Q: What does DFT-r2SCAN give for SrAgP3O9 in P-1, no. 2?
A: The mean Bader basin volume (Ag) is 18.8 Å³, the mean Bader basin volume (Sr) is 16.4 Å³, the mean Bader basin volume (P) is 2.9 Å³ and the mean Bader basin volume (O) is 16.0 Å³.

Task: estimate the r²SCAN+rVV10 result for C8H8ClNO in Cc, no. 9.
Answer: mean Bader basin volume (C) 10.0 Å³, mean Bader basin volume (H) 6.0 Å³, mean Bader basin volume (O) 16.7 Å³, mean Bader basin volume (N) 13.2 Å³ and mean Bader basin volume (Cl) 30.9 Å³

Q: What does r²SCAN+rVV10 give for NbBr3F6 in P-1, no. 2?
A: The mean Bader basin volume (Nb) is 8.5 Å³, the mean Bader basin volume (Br) is 30.2 Å³ and the mean Bader basin volume (F) is 15.8 Å³.

Q: What does DFT-r2SCAN give for BaGa2Sn6 in P4/mmm, no. 123?
A: The mean Bader basin volume (Ba) is 28.6 Å³, the mean Bader basin volume (Ga) is 23.9 Å³ and the mean Bader basin volume (Sn) is 28.1 Å³.

Task: estimate the DFT-r2SCAN result for KReO4 in I41/a.
Answer: mean Bader basin volume (K) 19.5 Å³, mean Bader basin volume (Re) 11.1 Å³ and mean Bader basin volume (O) 17.7 Å³

Task: estimate the DFT-r2SCAN result for Ba6SnGe2 in Immm, no. 71.
Answer: mean Bader basin volume (Ba) 36.4 Å³, mean Bader basin volume (Sn) 68.5 Å³ and mean Bader basin volume (Ge) 41.2 Å³

Task: estimate the r²SCAN+U result for Cs2NiF5 in P4/mmm.
Answer: mean Bader basin volume (Cs) 34.0 Å³, mean Bader basin volume (Ni) 7.1 Å³ and mean Bader basin volume (F) 14.6 Å³

Q: What does DFT-r2SCAN give for Sc3MnGa3 in C2/m, no. 12?
A: The mean Bader basin volume (Sc) is 12.7 Å³, the mean Bader basin volume (Mn) is 17.9 Å³ and the mean Bader basin volume (Ga) is 25.9 Å³.